{"formula": "hydroxylated (0001) surface of wurtzite ZnO with 5.6 bridging OH groups per nm²", "case": "surface Zn atom (bonded to 4 O; 1.3 Å below the adsorbate-free surface's top heavy atom) beside intact adsorbed SiMe3(NMe2), coverage = 0.92/nm2", "xc": "r²SCAN+rVV10", "remark": "the slab has an unscreened polarization field; a bond of the surface opens", "Zn-O bond length (min) [Å]": 1.96, "longest Zn–O bond length [Å]": 2.04}
{"formula": "gas-phase reaction CoCp(CO)2 + Si(OH)(OSiH3)3 → Co(OH)(CO)2 + Si(OSiH3)3(cyclo[CHCHCHCHCH])", "case": "second reactant: a molecular model of a lone silanol; surface modeled: silica", "xc": "ωB97M-V//ωB97X-D3(BJ)", "remark": "not checked against measurements", "ΔH_rxn at 298 K [kJ mol⁻¹]": 213.8, "Gibbs free energy of reaction at 100 °C and 1 bar [kJ mol⁻¹]": 205.2, "Gibbs free energy of reaction at 200 °C and 1 bar [kJ mol⁻¹]": 202.5, "Gibbs free energy of reaction at 300 °C and 1 bar [kJ mol⁻¹]": 199.5, "Gibbs free energy of reaction at 400 °C and 1 bar [kJ mol⁻¹]": 196.5}
{"formula": "H₃PO₄-assisted hydrolysis of the Ge–H bond in GeH₃-H in aqueous solution", "case": "direct reaction in 1 M etchant without forming an adduct, 3 extra explicit solvent waters", "xc": "PBE0-D3(BJ)/SMD//B3LYP-D4", "remark": "this method missed its lab check; ωB97M-V's barriers for Ge and SiGe are far above those from measured etch rates", "Gibbs free energy barrier at 25 °C (largest rise from the reactants or any preceding minimum) [kJ mol⁻¹]": 155.1, "log10 of the Eyring rate constant per bond (s⁻¹) at 25 °C and 1 M etchant": -14.4}
{"formula": "cubic platinum dialuminide (PtAl₂)", "sg": "Fm3̄m", "case": "interstitial B, kick-out configuration with B on the Pt site, in equilibrium with 1 bar B₂H₆ and 1 bar H₂, provided no compound precipitates", "xc": "r2SCAN meta-GGA", "remark": "not checked against measurements; the lowest interstitial has a host atom off its site, which may take a high barrier to reach; in the undisturbed crystal it would dissolve less, bind to vacancies much more strongly and perhaps move faster; beyond the dilute limit, so only a formal value", "log₁₀ solubility of B (B/host atomic ratio) at 800 °C": -0.4}
{"formula": "gallium arsenide (GaAs)", "case": "complex of a substitutional B impurity at the Ga site and interstitial H, charge +1, Cs symmetry, atom: the defect's B, with 4 As as neighbours", "xc": "r2SCAN meta-GGA", "remark": "the structure may be metastable in r2SCAN", "maximum eigenvalue of the atom's 3×3 on-site Hessian block (all other atoms frozen) [eV/Å²]": 10.6, "self-force constant along the middle principal axis with the rest of the lattice frozen [eV/Å²]": 10.2, "lowest eigenvalue of the single-atom Hessian (all other atoms frozen) [eV/Å²]": 9.22}
{"formula": "A-type lanthanum oxide", "case": "complex of a substitutional Al impurity at the La site and a substitutional Zr impurity at the La site, charge +1, C1 but nearly Cs symmetry, local vibrational mode: the 4th highest of 4 found about its light atoms, mainly a stretch of O-Al", "xc": "r2SCAN meta-GGA", "remark": "its lab check passed, but had no case like this", "harmonic isotopic shift on replacing ¹⁶O with ¹⁸O at a site 1.81 Å from the defect's Al [cm⁻¹]": -15.5}
{"formula": "corundum (alumina)", "case": "complex of a substitutional F impurity at the O site and a substitutional Mg impurity at the Al site, charge -1, spin 1/2, about C1 symmetry, nucleus: F with 1 Al at 1.73 Å and 1 Mg at 1.94 Å, part of the defect, 2.62 Å from the atom with the most spin", "xc": "HSE06 hybrid DFT", "remark": "this charge is never the stable one; in a test radical the isotropic part was over 25% off the all-electron value", "smallest-magnitude ¹⁹F HFC tensor principal component [MHz]": 1578, "principal fluorine-19 hyperfine coupling of intermediate magnitude [MHz]": 1587, "largest-magnitude principal value of the ¹⁹F hyperfine tensor [MHz]": 2003, "core-polarization contribution to the isotropic ¹⁹F hyperfine constant [MHz]": -59.8}
{"formula": "MgO", "sg": "Fm-3m", "case": "B on Mg's site next to Sc on Mg's site, charge 0, C1 symmetry, local vibrational mode: the highest of 2", "xc": "r2SCAN meta-GGA", "remark": "its lab check passed, but had no case like this", "harmonic frequency ω [cm⁻¹]": 885, "ω_harm (defect B: ¹¹B → ¹⁰B) [cm⁻¹]": 912, "harmonic vibrational frequency with ¹⁸O substituted for ¹⁶O at an O site 1.47 Å from the defect B atom [cm⁻¹]": 872}